PtAg2Au2 (P2/m), superlattice with 1/1 periodicity by PET-OMat-S (machine-learned potential) → bulk modulus 133 GPa
TaWN (P3m1), superlattice with 3/3 periodicity by PBEsol → density of states within about 0.4 eV of the Fermi level 0.497 states/eV per atom
MoWS3Se (P3m1), superlattice with 1/1 periodicity by PBE+D3(BJ) → highest zone-centre vibration of the computed cell 442.5 cm⁻¹
CdHgSe2 (P3m1), superlattice with 1/1 periodicity by optB88-vdW → theoretical band gap 0.0 eV
Hf3Zr3AlSn (R3), superlattice with 1/1 periodicity by PET-OMat-S (machine-learned potential) → elastic Debye temperature 263.5 K
Sb2Se2Te, ultrathin sheet, bilayer, 180° twist, Se on top of Te by HSE06 → electron affinity 4.6 eV
α-Ge by PBE → bulk modulus 61 GPa; vs expt.: bulk modulus = 75 GPa (4-coordinated)
AlInB2Sb4 (P-4m2), superlattice with 1/1 periodicity by PET-MAD-S 1.6 (machine-learned potential) → shear modulus (Hill average) 36.72 GPa, Young's modulus (Hill average) 92.88 GPa, elastic constant C11 109.2 GPa, elastic constant C12 33.19 GPa, elastic constant C13 47.74 GPa, elastic constant C33 119.6 GPa
In2Al2PNSb2 (P3m1), superlattice with 1/1 periodicity by MACE-MPA-0 (machine-learned potential) → formation energy -0.1 eV/atom
Bi2Te3, ultrathin sheet, two stacked monolayers, same orientation, tellurium above deeper-lying tellurium by HSE06 → theoretical band gap 0.9 eV
SnGe3Se4 (Pm) by PBEsol → formation energy -0.3 eV/atom
FeCoPd (P3m1) by EAM (force field) → bulk modulus 165 GPa
BaSrTi2O6 (P4/mmm), superlattice with 2/2 periodicity by HSE06 → theoretical band gap 3.2 eV; vs expt.: Ba0.5Sr0.5TiO3 (alloy, Pm-3m): optical gap = 3.2 eV (film, spin-coated at 8000 rpm on Si, annealed at 850 C, Tauc plot from reflectance)
Co2NiIrAl4 (P4/mmm), superlattice with 1/1 periodicity by PET-OMat-S (machine-learned potential) → bulk modulus 180 GPa
Fe2NiB3 (Cmcm) by r2SCAN → largest spin moment on one atom 1.388 μB
InTe, ultrathin sheet, 2L, θ = 180°, Te-over-hollow registry by optB86b-vdW → ionization energy 5.1 eV